formula	case	functional	remark	result
free-standing (101) slab of polar orthorhombic (Pca21) ZrO2 with 8 cation layers	polar axis c, with 2 × (OH⁻ added on the positive face and H⁺ added on the negative face) per 37 Å² cell	r²SCAN+rVV10	not checked against measurements; it may have no barrier to the lower form; only metastable	cation sublattice layer spacing L1–L2 (L1 at the positive face of the polarization P) 1.649 Å; cation sublattice layer spacing L2–L3 (L1 at the positive face of the polarization P) 1.919 Å; cation sublattice layer spacing L3–L4 (L1 at the positive face of the polarization P) 1.715 Å; cation sublattice layer spacing L4–L5 (L1 at the positive face of the polarization P) 1.875 Å; cation sublattice layer spacing L5–L6 (L1 at the positive face of the polarization P) 1.703 Å; cation sublattice layer spacing L6–L7 (L1 at the positive face of the polarization P) 1.908 Å
unsupported (110) nanosheet comprising 6 cationic layers of t-HfO2 (P42/nmc)	indexed on a 3.6 × 3.6 × 5.2 Å cell, with 2 × (O replaced by 2 F) on each face per 26 Å² cell	r²SCAN+rVV10	not checked against measurements; it may have no barrier to the lower form; only metastable	d_1,2 (cation layers numbered from the surface, mean of both surfaces) 2.668 Å; d_2,3 (cation layers numbered from the surface, mean of both surfaces) 2.474 Å; d_3,4 (cation layers numbered from the surface, mean of both surfaces) 2.533 Å
unsupported (001) nanosheet comprising 4 cationic layers of t-Hf0.5Zr0.5O2 (P42/nmc)	indexed on a 3.6 × 3.6 × 5.2 Å cell, Hf and Zr in alternate planes, with 2 H2O taken up on each face per 26 Å² cell	r²SCAN+rVV10	not checked against measurements; it may have no barrier to the lower form; sensitive to the arrangement of H; only metastable	interlayer separation Δz between cation planes 1 and 2 (plane 1 on the higher-vacuum-level side) 2.546 Å; interlayer separation Δz between cation planes 2 and 3 (plane 1 on the higher-vacuum-level side) 2.542 Å; interlayer separation Δz between cation planes 3 and 4 (plane 1 on the higher-vacuum-level side) 2.552 Å